Computed values

formula; space group; system; method; remark; result
magnesium zinc telluride MgZn5Te6; P3m1; -; GGA-PBEsol; -; average volume per atom 28.8 Å³/atom
Cs2CdS2; Ibam; +1.6% biaxial strain in the (010) plane; r²SCAN; without LO-TO splitting; top zone-centre optical mode 263 1/cm
KLuO2; P63/mmc; -; DFT-LDA; doubtful: it includes the strain energy of another functional's geometry; formation energy from the elements -3.12 eV per atom
niobium digermanide (NbGe2); I4/mmm; -; r²SCAN; -; "N(E) within ~0.2 eV of E_F 0.293 states/eV per atom; average v_F 7.385 10⁵ m/s"
γ2′-CdAu; -; -; GGA-PBEsol; -; "electron-phonon coupling constant λ 0.403; average distance an electron travels between collisions at 300 K 15.10 nm"
Zn2Ag2Al; I4/mmm; -; PET-MAD-S 1.6 (machine-learned potential); without LO-TO splitting; top zone-centre optical mode 237 1/cm
Cd5ZnSeS3Te2; Cm; -2% biaxial strain in the (010) plane; HISS+SOC; -; average volume per atom 27.1 Å³/atom
Lu2PbBr2; R-3m; on the lattice of Lu2PbCl2; HSE06+D3(BJ); -; calculated VBM–CBM gap 0.00 eV